Calculated properties

O4SiTi (P2, #3) by DFT (PBEsol) => cell parameter a 5.817 angstrom, unit-cell parameter b 5.332 angstrom, c lattice constant 9.231 angstrom